Na₂BSO₄F₃ in P1̄, no. 2, Mg_{Na} (next to 3 F and 3 O), site fraction 1/8 by HSE06 => calculated largest energy gap near the Fermi level 7.151 eV, calculated energy of the lowest unoccupied state relative to the highest occupied state 0.000 eV
(110) Sc₃Zr surface in P4/mmm, no. 123, film 6.8 angstroms in thickness by r²SCAN => mean density of states in a window of roughly ±0.2 eV centred on E_F 2.068 states/eV per atom
(100) CeOBiS₂ surface in P4/nmm, no. 129, film 6.0 angstroms in thickness by PBEsol => mean nearest-neighbour (NN) spacing 2.535 angstrom, film thickness (nucleus to nucleus) 4.406 angstrom, minimum atomic pair distance r_min 2.147 angstrom
HfTa₄Nb₂C₇ in C2/m, no. 12, V_{C}× (next to 2 Nb and 4 Ta), 28-atom host supercell, chemical potentials taken from the elemental phases by HSE06 (remark: doubtful: it includes the strain energy of another functional's geometry) => formation energy E_f 0.5 eV
ZrInSeS in R3m, no. 160, W_{Zr}, site fraction 1/7 by HSE06 (remark: doubtful: the cells may differ in a second way, such as a distortion that only some of them made, so their differences needn't come from the stated change) => mean density of states in a window of roughly ±0.4 eV centred on E_F 0.254 states/eV per atom
(010) Pb₂Cd₂SnSe₅ surface in R3̄m, no. 166, film 8.4 angstroms in thickness by r²SCAN => ionisation energy 4.8 eV
ordered HfS₁.₅Se₀.₅ in P2₁/m, no. 11 by MGGAC => m_h* (harmonic average over directions) 0.372 mₑ
NaCl-type calcium telluride by GAM => Voigt–Reuss–Hill shear modulus 21.25 GPa, Young's modulus E in the Hill approximation 52.41 GPa, c11 66.32 GPa, c12 15.99 GPa, c44 18.97 GPa, Poisson's ratio (Voigt–Reuss–Hill average) 0.233
Nb2Mo2CN3 in P2/m, (110) surface, 7.6 Å film by PBEsol => calculated band gap E_g 0.0 eV
FeIr₂Rh in I4/mmm, no. 139 by PBEsol => volume 13 Å3/atom
ordered Sc₀.₆₂₅In₀.₃₇₅N in Pmmm, no. 47, V_{N}× (site 3 of 4), 32-atom host supercell, chemical potentials taken from the elemental phases by r2SCAN+D3(BJ) => formation energy E_f 3.3 eV
Y₃Pd₁₂In in P4/mmm, no. 123, V_{Y}× (site 1 of 2), 32-atom host supercell, chemical potentials taken from the elemental phases by SevenNet-0 (machine-learned potential) => formation energy E_f 4.5 eV
Au₂AgSn in P4/mmm, no. 123, Au_{Ag}×, 32-atom host supercell, chemical potentials taken from the elemental phases by TM (remark: doubtful: it includes the strain energy of another functional's geometry) => formation energy E_f 0.0 eV
Ga2Al2P3As in P1 by HSE06 => calculated largest energy gap near the Fermi level 2.077 eV, calculated energy of the lowest unoccupied state relative to the highest occupied state 2.077 eV
ordered YSc₂.₅In₀.₅N₄ in R3m, no. 160, V_{Y}× (site 2 of 2), 48-atom supercell by DD-r2SCANH (remark: doubtful: the moment doesn't fit the electron count, so bands are partly filled on this k-mesh) => calculated largest energy gap near the Fermi level 1.210 eV, calculated energy of the lowest unoccupied state relative to the highest occupied state 0.000 eV, total spin magnetic moment of the cell 2 μB, largest on-site spin moment 0.432 μB
CaAuBi in F4̄3m, no. 216 by r²SCAN => mean density of states in a window of roughly ±0.4 eV centred on E_F 0.116 states/eV per atom